According to r2SCAN, Nb3CoNi7 (space group Cm) (remark: doubtful: it includes the strain energy of another functional's geometry) has a mixing energy relative to Nb$_{3}$Co$_{8}$ and Nb$_{3}$Ni$_{8}$ in the C2/m structure of 4.918 meV atom⁻¹.